Calculated properties

Calculations on RhAg4 (I4/m) with HISS yield a density of states within about 0.2 eV of the Fermi level of 0.262 states/eV per atom.
With DFT (r2SCAN), we obtain for WPd2 (I4/mmm) a density of states within about 0.2 eV of the Fermi level of 0.650 states/eV per atom, a mean Fermi velocity of 1.978 10⁵ m/s, a Drude plasma energy (mean over directions) of 2.027 eV, a Drude plasma energy (in the basal plane) of 2.015 eV, a Drude plasma energy (along c) of 2.049 eV and a resistivity times mean free path, ρλ (along c) of 27.69 10⁻¹⁶ Ω m².
With r2SCAN+SOC, we obtain for Y2HfAs3 (P-3m1) (cell parameters taken from Y2HfP3) a density of states within about 0.2 eV of the Fermi level of 0.245 states/eV per atom.
With SCAN+rVV10, we obtain for ScZr2Al6 (P6/mmm) (on the lattice of ScZr2Ga6) a density of states within about 0.2 eV of the Fermi level of 0.382 states/eV per atom.
With r2SCAN+D3(BJ)+SOC, we obtain for BaPtInSn2 (Imm2) a density of states within about 0.2 eV of the Fermi level of 0.390 states/eV per atom.
With hybrid DFT (HSE06), we obtain for ZrTiMoPd (F-43m) (cell parameters taken from ZrTiMoCu) a density of states within about 0.2 eV of the Fermi level of 0.344 states/eV per atom and a mean Fermi velocity of 4.829 10⁵ m/s.
Calculations on 1T-TiTe2 (P-3m1) (+1% uniaxial strain along [1-100]) with DFT (LDA) yield a density of states within about 0.2 eV of the Fermi level of 0.517 states/eV per atom, a mean Fermi velocity of 3.863 10⁵ m/s, an energy relative to the unstrained cell of 0.620 meV/atom and a uniaxial stress, positive in tension of 0.770 GPa.
Calculations on Sn2Si (P-3m1) with DFT-PBEsol yield a density of states within about 0.2 eV of the Fermi level of 0.173 states/eV per atom.
With r2SCAN+rVV10, we obtain for MoP2 (Cmc21) (+1% biaxial strain in the (100) plane) a density of states within about 0.2 eV of the Fermi level of 0.154 states/eV per atom, an energy relative to the unstrained cell of 3.668 meV/atom and a mean in-plane stress, positive in tension of 4.016 GPa.
Calculations on LaZrPd2Ge2 (P-3m1) (cell parameters taken from LaZrNi2Ge2) with DFT (r2SCAN) yield a density of states within about 0.2 eV of the Fermi level of 0.412 states/eV per atom.
With hybrid DFT (HSE06), we obtain for Mg3Zr (P4/mmm) a density of states within about 0.2 eV of the Fermi level of 0.521 states/eV per atom and a mean Fermi velocity of 5.785 10⁵ m/s.
Calculations on Gd2Ru3Pt (R-3m) with DFT-PBEsol yield a density of states within about 0.2 eV of the Fermi level of 0.742 states/eV per atom, a spin polarisation near the Fermi level of -2.74 %, a shear modulus (Hill average) of 59.39 GPa, a Young's modulus (Hill average) of 160.7 GPa, an elastic constant C11 of 266.0 GPa and an elastic constant C12 of 176.9 GPa.
With hybrid DFT (HSE06), we obtain for FeIr2Rh (I-4m2) a density of states within about 0.2 eV of the Fermi level of 0.453 states/eV per atom, a spin polarisation near the Fermi level of 4.40 %, a shear modulus (Hill average) of 155.4 GPa, a Young's modulus (Hill average) of 396.5 GPa, an elastic constant C11 of 413.9 GPa and an elastic constant C12 of 248.5 GPa.
With MS-PBEl, we obtain for Ta2AlC MAX phase (P63/mmc) (-2% biaxial strain in the (11-20) plane) a density of states within about 0.2 eV of the Fermi level of 0.316 states/eV per atom, an energy relative to the unstrained cell of 14.10 meV/atom and a mean in-plane stress, positive in tension of -7.775 GPa.
With DFT (LDA), we obtain for ZrAuAl (P63/mmc) (-1.5% axial strain in the [11-20] direction) a density of states within about 0.2 eV of the Fermi level of 0.722 states/eV per atom.
With r2SCAN+rVV10, we obtain for Ba2MnZn2As2O2 (I4/mmm) a density of states within about 0.2 eV of the Fermi level of 0.054 states/eV per atom, a spin polarisation near the Fermi level of 42.36 % and a largest spin moment on one atom of 4.162 μB.
With hybrid DFT (HSE06), we obtain for TiMo2RuN2 (Imm2) a density of states within about 0.2 eV of the Fermi level of 0.274 states/eV per atom.
With DFT-PBEsol, we obtain for CrNb (Pm-3m) a density of states within about 0.2 eV of the Fermi level of 0.835 states/eV per atom, a mean Fermi velocity of 5.619 10⁵ m/s, a shear modulus (Hill average) of 65.99 GPa, a Young's modulus (Hill average) of 180.1 GPa, an elastic constant C11 of 384.6 GPa and an elastic constant C12 of 140.4 GPa.
Calculations on MAX-phase Mo2GaC (+2% axial strain in the [1-100] direction) with AM05 yield a density of states within about 0.2 eV of the Fermi level of 0.565 states/eV per atom, an energy relative to the unstrained cell of 3.444 meV/atom and a uniaxial stress, positive in tension of 4.399 GPa.
With LDA (VWN), we obtain for Mg2ZrN2 (P-3m1) a density of states within about 0.2 eV of the Fermi level of 0.249 states/eV per atom.
With DFT-PBEsol, we obtain for HfW2ZrSi4 (Pm) a density of states within about 0.2 eV of the Fermi level of 0.274 states/eV per atom, a shear modulus (Hill average) of 108.6 GPa, a Young's modulus (Hill average) of 273.7 GPa, a Poisson's ratio (Hill average) of 0.260, a longitudinal speed of sound in a polycrystal of 5.774 km/s and a transverse speed of sound in a polycrystal of 3.288 km/s.
With DFT (LDA), we obtain for AuInSn (F-43m) a density of states within about 0.2 eV of the Fermi level of 0.332 states/eV per atom and a mean Fermi velocity of 10.84 10⁵ m/s.
Calculations on ScAuCo4 (F-43m) with DFT-PBEsol yield a density of states within about 0.2 eV of the Fermi level of 1.291 states/eV per atom, a spin polarisation near the Fermi level of -80.14 %, a shear modulus (Hill average) of 76.36 GPa, a Young's modulus (Hill average) of 201.5 GPa, an elastic constant C11 of 276.6 GPa and an elastic constant C12 of 140.7 GPa.
With OFR2, we obtain for Zr3Ag2PdAl3 (P-62m) (cell parameters taken from Zr3Rh2PdAl3) a density of states within about 0.2 eV of the Fermi level of 0.473 states/eV per atom.